DFT results

When SbI2 in P4/nbm is calculated with r2SCAN+D4, the highest ¹²¹Sb NQR frequency is 146.7 MHz.
We ran r2SCAN+D4 on β-antimony(III) bromide and found that its highest ¹²¹Sb NQR frequency is 84.0 MHz.